DFT results

Formula & Space group & System & expt. & Functional & Remark & Result \\
\hline
triclinic Zn$_3$CdSb$_4$P$_4$ & No. 1 & - & - & r2SCAN & - & atomic volume 24.0 A^3/atom \\
Ag2CuGeS4 & I-4 & - & - & PET-OMat-S (machine-learned potential) & - & elastic modulus C$_{44}$ 21.69 GPa; Poisson's ratio (Voigt–Reuss–Hill average) 0.377; v$_L$ (polycrystal) 4.248 km s⁻¹; polycrystalline shear wave velocity 1.886 km s⁻¹; θ$_D$^el 228.9 K \\
tetragonal NbRhPtCu & No. 119 & - & - & PBEsol & - & DOS within ~0.2 eV of E$_F$ 0.418 states/eV per atom; average electron speed at the Fermi level 5.667 10⁵ m/s; Voigt–Reuss–Hill shear modulus 100.3 GPa; aggregate Young's modulus Y (VRH) 265.5 GPa; elastic modulus C$_{11}$ 323.1 GPa; elastic modulus C$_{12}$ 213.6 GPa \\
tetragonal ScIn$_5$N$_6$ & No. 115 & - & - & PET-OMat-S (machine-learned potential) & - & atomic volume 15.9 A^3/atom \\
TiCr2 & Fd-3m & +3% biaxial strain in the (001) plane, other dimensions held & - & r2SCAN & - & DOS within ~0.2 eV of E$_F$ 0.502 states/eV per atom; strain energy 32.53 meV per atom; mean in-plane normal stress in the tension-positive convention 12.24 GPa \\
orthorhombic La$_2$ZnCu & No. 38 & - & - & PBEsol & - & density 6.940 g/cm³; average nearest-neighbor distance ⟨d$_{NN}$⟩ 2.857 Å; lattice constant a 4.465 Å; lattice parameter b 3.758 Å; cell parameter along the c axis 11.60 Å; mean distance between the zinc site and the 9 closest atoms 3.018 Å \\
LaZnAsO & R-3m & - & LaZnAsO (phase not stated): band gap = 1.5 eV (approximate) & PBEsol & - & calculated VBM–CBM gap 0.94 eV \\
L10 VIr & P4/mmm & +3.6% shear strain between [110] and [001] & - & LDA & - & DOS within ~0.2 eV of E$_F$ 1.106 states/eV per atom; average electron speed at the Fermi level 4.370 10⁵ m/s \\
orthorhombic In$_3$BSbAs$_3$ & No. 38 & - & - & PBEsol & - & atomic volume 25.5 A^3/atom \\
hexagonal Rh & No. 194 & (0001)-plane biaxial strain: +2%, cell clamped out of plane & - & PBEsol & - & product of resistivity and electron mean free path in the ab plane 4.351 10⁻¹⁶ Ω m²; c-axis resistivity–mean free path product 3.635 10⁻¹⁶ Ω m²; strain energy 22.61 meV per atom; mean in-plane normal stress in the tension-positive convention 12.37 GPa \\
monoclinic InGaS$_2$ & No. 5 & - & - & PBEsol & - & calculated VBM–CBM gap 0.68 eV \\
cubic Ti$_3$Ru & No. 223 & - & - & TPSS & doubtful: it includes the strain energy of another functional's geometry & E$_f$ -0.26 eV atom⁻¹ \\